Simulation summary

Task: estimate the r²SCAN+rVV10 result for SO2 adsorbed on a free monolayer of MoS2 (coverage 0.72 per nm², intact).
Answer: shortest non-bonded adsorbate S to surface S distance 3.25 Å and largest adsorption-induced change in S-O bond length 0.002 Å